DFT results

N4VW3 in Pm, No. 6 by GGA-PBEsol (remark: without LO-TO splitting) → top optical phonon 701 cm-1
HfN6Ti2Zr3 in P-3m1, No. 164 by PET-OMat-S (machine-learned potential) (remark: without LO-TO splitting) → top optical phonon 534 cm-1
Mg3Zr2 in R-3m by GGA-PBEsol (remark: without LO-TO splitting) → top optical phonon 247 cm-1
IrNiP2Sr in I-4m2, No. 119 by HSE (remark: without LO-TO splitting) → top optical phonon 370 cm-1
ordered Sn0.5Si2.5C in Amm2, No. 38 by HSE (remark: without LO-TO splitting) → top optical phonon 757 cm-1
KSnClI2 in P21/m by r2SCAN+rVV10 (remark: without LO-TO splitting) → top optical phonon 278 cm-1
Ni3RhTa2 in R-3m, No. 166 by r²SCAN (remark: without LO-TO splitting) → top optical phonon 395 cm-1
Hg2MgS3 in P3m1, No. 156 by r²SCAN (remark: without LO-TO splitting) → top optical phonon 362 cm-1
Ba6S5Te in C2/m, No. 12 by HSE (remark: without LO-TO splitting) → top optical phonon 218 cm-1
HgMgSe3Zn in P3m1, No. 156 by HSE (remark: without LO-TO splitting) → top optical phonon 295 cm-1
In2Zn in I4/mcm, No. 140 by PET-OMat-S (machine-learned potential) (remark: without LO-TO splitting) → top optical phonon 157 cm-1
AlAs2B2P in Imm2, No. 44 by PET-OMat-S (machine-learned potential) (remark: without LO-TO splitting) → top optical phonon 692 cm-1
CsLi2Sb in R-3m, No. 166 by PET-MAD-S 1.6 (machine-learned potential) (remark: without LO-TO splitting) → top optical phonon 391 cm-1
PbRuTeO6 in P312, at 5 GPa by GGA-PBEsol (remark: without LO-TO splitting) → top optical phonon 644 cm-1
AlAs4Ga2In in Cm, No. 8, lattice fixed to that of InGa2AlP4 by GGA-PBEsol (remark: without LO-TO splitting) → top optical phonon 402 cm-1
AlGaNP in P3m1, No. 156 by GGA-PBEsol (remark: without LO-TO splitting) → top optical phonon 705 cm-1